At the r2SCAN ΔSCF level, a complex of interstitial Na and Au on a lattice site in silicon (charge -2, atom: Au with 4 Si at 2.31 to 2.44 Å and 1 Na at 2.55 Å, part of the defect) (remark: such values missed their lab check, which had only other elements; the reference defect: the ground state's spin is unsure; one k-point can split like atoms by about 0.3 eV; the frozen core may make Au's shifts too large) shows an initial-state part of the Au 4f shift (relative to Au on Si's site at charge -1) of -1.11 eV.